Computed values

| Crystal | Space group | Case | Functional | Remark | Result |
|---|---|---|---|---|---|
| WC-type NbN | P-6m2 | - | PBEsol | - | density of states within about 0.2 eV of the Fermi level 0.118 states/eV per atom; energy relative to the rocksalt structure -167.7 meV/atom |
| orthorhombic VTa2NbS8 (vanadium tantalum niobium sulfide) | Pmmm | - | PET-OMat-S (machine-learned potential) | - | volume 20.1 Å³ per atom |
| tetragonal Ba2TaSnO6 (barium tantalum tin oxide) | P4/mmm | biaxially strained by +4.5% in the (001) plane | r2SCAN+SOC | doubtful | density of states within about 0.4 eV of the Fermi level 0.172 states/eV per atom |
| tetragonal BaIn4Si3 (barium indium silicide) | P4/mmm | +2.4% strain along [100], no Poisson relaxation | PBE | - | density of states within about 0.2 eV of the Fermi level 0.488 states/eV per atom; energy relative to the unstrained cell 2.346 meV/atom; uniaxial stress, positive in tension 1.106 GPa |
| tetragonal YAg2 intermetallic | I4/mmm | - | MACE-MPA-0 (machine-learned potential) | - | volume 21.8 Å³ per atom |
| Li3TaO4 | Pmn21 | - | PBEsol | doubtful | lattice constant c 4.786 Å |
| tetragonal LaCuMo2O6 (lanthanum copper molybdenum oxide) | P4/mmm | - | revPBE | - | density of states within about 0.2 eV of the Fermi level 0.425 states/eV per atom |
| InSe | - | sheet, +4% uniaxial strain along a shortest lattice vector, other dimensions held | PBE | - | electron affinity 4.12 eV |
| matlockite-type BaClF | - | 0.5 GPa | PBEsol+D3 | - | mean electron effective mass 0.57 electron masses |
| orthorhombic O6Si2Sn | C222 | -1% uniaxial deformation along [010] | LDA | - | volume 15.7 Å³ per atom |
| SnMoTe4 | P2/m | - | r2SCAN+rVV10 | - | volume 29.0 Å³ per atom |
| hexagonal GeO6Sc2Zn | P-6m2 | - | PBEsol | doubtful | lattice constant c 11.52 Å; mean distance from the Ge site to its 2 nearest neighbours 1.787 Å |
| trigonal ordered ZrS1.75Se0.25 | P3m1 | - | PBE+D3(BJ) | - | volume 22.1 Å³ per atom |
| hexagonal PbZnS2 (lead zinc sulfide) | P6_3mc | lattice fixed to that of PbZnSe2 | rVV10 | - | hole mass (harmonic mean over directions) 0.897 m_e |
| rhombohedral B2HgO6Sr2 | R-3m | lattice fixed to that of Ba2HgB2O6 | mBJ | doubtful | hole mass (harmonic mean over directions) 1.883 m_e |
| pre-perovskite O3PbTi | I4/m | - | r2SCAN | - | calculated smallest direct gap 2.616 eV |
| orthorhombic MnFe2 intermetallic | Cmme | biaxially strained by +0.8% in the (100) plane | PBEsol | - | density of states within about 0.2 eV of the Fermi level 1.268 states/eV per atom; spin polarisation near the Fermi level 47.64 %; largest spin moment on one atom 2.172 μB; energy relative to the unstrained cell 1.037 meV/atom; mean in-plane stress, positive in tension 2.060 GPa |
| MgZnSn2O6 | R3 | +2.4% biaxial strain in the (0001) plane | PBEsol | - | mean electron effective mass 0.22 electron masses |
| trigonal ordered Cd0.5Hg0.5Te | P3m1 | - | LDA | - | lowest optical phonon at the zone centre (negative if imaginary) 22.56 cm⁻¹ |
| NbTe2 (niobium telluride) | - | two-dimensional structure, in-plane strain: +2.4%, biaxial | PET-MAD-S 1.6 (machine-learned potential) | - | energy relative to the unstrained cell 9.034 meV/atom; mean in-plane stress, positive in tension 1.480 N/m |
| monoclinic Ba6Gd2Al4O15 (barium gadolinium aluminum oxide) | C2 | - | PBE+U | - | largest spin moment on one atom 6.840 μB |
| orthorhombic ordered PbSe0.5Te0.5 | Pmc2_1 | biaxially strained by +1.5% in the (100) plane | PBEsol | - | longest distance from Te to its first shell of neighbours 3.326 Å; strain normal to the (100) plane -1.007 % |
| AuLi2AsTe4 | P-42m | - | SevenNet-l3i5 (machine-learned potential) | - | formation energy -0.34 eV per atom |
| tetragonal NiMn intermetallic | P4/mmm | -0.75% uniaxial deformation along [001] | MEAM (force field) | - | energy relative to the unstrained cell 0.230 meV/atom; uniaxial stress, positive in tension -0.835 GPa |